{"formula": "monoclinic Al₂O₃(100) deposited on tetragonal InPS₄(100)", "xc": "r²SCAN+rVV10", "work of separation W_sep [J/m²]": 0.21, "shortest interatomic distance across the interface [angstrom]": 2.84, "interface dipole [eV]": 0.43}
{"formula": "a-HfO₂ with a crystalline Be metal gate, interfacial oxygen 4.5 nm⁻²", "xc": "r2SCAN", "remark": "a learned potential made the glass; this method failed its lab check", "Φ_m,eff [eV]": 3.515}
{"formula": "AlN(0001)/TiOs interface", "xc": "r²SCAN with HSE06 band edges", "remark": "this method failed its lab check", "barrier height Φ_Bn [eV]": 1.36, "barrier height Φ_Bp [eV]": 4.25}
{"formula": "monolayer GaSe stacked on monolayer antimonene", "xc": "r²SCAN+rVV10 with HSE06 band edges", "remark": "this method failed a lab check: barrier for holes", "ΔE_v (antimonene relative to GaSe) [eV]": 1.479}
{"formula": "monolayer ZrSe₂ stacked on monolayer WSe₂", "xc": "HSE06 with r²SCAN's spin-orbit shift", "theoretical bandgap of WSe₂ [eV]": 1.720, "theoretical bandgap of ZrSe₂ [eV]": 1.075}
{"formula": "dilute alloy of Al in Ag", "xc": "r2SCAN", "SFE change per unit solute content [mJ/m² per at.%]": -0.840, "stacking-fault formation energy per unit area in the pure metal [mJ/m²]": 18.212, "solute misfit volume [Å3]": -2.461}
{"formula": "Cu(001) on Ga2O3(0001) (corundum structure)", "xc": "r²SCAN+rVV10 with HSE06 band edges", "barrier height Φ_Bn [eV]": 1.63, "measured": "Cu on Ga2O3 (β): Schottky barrier for electrons 1.32 eV (film, 1.6e+18 carriers per cm³, n-type, sputtered contact on PLD epilayer, ideality factor 1.03, I-V)"}
{"formula": "4H-SiC(0001̄)/Y₃Si₅ interface", "xc": "r2SCAN", "interfacial energy σ [J/m²]": 1.86}
{"formula": "epitaxial SrZr0.75Ti0.25O3 on Ge(001), with 0 added O atoms", "xc": "r²SCAN+rVV10", "remark": "not checked against measurements", "out-of-plane optical permittivity ε_∞,⊥ of the film": 4.48}
{"formula": "film of rock-salt GdSb(100) on rhombohedral NaYS₂(101̄4)", "xc": "r²SCAN+rVV10 with HSE06 band edges", "remark": "this method failed a lab check: a barrier's change between two metals on one substrate; 4f levels left out", "barrier height Φ_Bn [eV]": 1.02, "barrier height Φ_Bp [eV]": 2.16}
{"formula": "a-ZrO₂ with a Mn₃Hf metal gate", "xc": "r²SCAN with HSE06 band edges", "remark": "a learned potential made the glass; doubtful", "barrier height Φ_Bp [eV]": 4.072}
{"formula": "CsCl-type NdCd(110) deposited on rhombohedral RbHoO₂(101̄4)", "xc": "r²SCAN+rVV10", "shortest interatomic distance across the interface [angstrom]": 2.28, "interface dipole [eV]": 2.59}
{"formula": "β-Al₁.₅In₀.₂₅Ga₀.₂₅O₃–β-Al₀.₅Ga₁.₅O₃ heterointerface, pseudomorphic on β-Ga₂O₃(010)", "xc": "a dielectric-dependent hybrid+SOC", "ΔE_c (β-Al₀.₅Ga₁.₅O₃ relative to β-Al₁.₅In₀.₂₅Ga₀.₂₅O₃) [eV]": -0.456, "theoretical bandgap of β-Al₁.₅In₀.₂₅Ga₀.₂₅O₃ [eV]": 6.176, "theoretical bandgap of β-Al₀.₅Ga₁.₅O₃ [eV]": 5.440}
{"formula": "film of β-Ta₂N(112̄1̄) on tetragonal SrO₂(001)", "xc": "r²SCAN+rVV10 with HSE06 band edges", "remark": "this method failed a lab check: a barrier's change between two metals on one substrate", "barrier height Φ_Bn [eV]": 2.61, "barrier height Φ_Bp [eV]": 2.10}
{"formula": "4H-SiC/a-Si₀.₈Ba₀.₂O₁.₈ interface", "xc": "dielectric-dependent PBE0", "remark": "a learned potential made the glass", "theoretical electronic band gap of the insulating layer [eV]": 7.852}
{"formula": "AlP–Al₀.₃₇₅Ga₀.₆₂₅P heterointerface, pseudomorphic on AlP(001)", "xc": "HSE06+SOC", "ΔE_c (Al₀.₃₇₅Ga₀.₆₂₅P relative to AlP) [eV]": 0.351, "ΔE_v (AlP relative to Al₀.₃₇₅Ga₀.₆₂₅P) [eV]": -0.398, "theoretical bandgap of AlP [eV]": 2.250, "theoretical bandgap of Al₀.₃₇₅Ga₀.₆₂₅P [eV]": 2.203}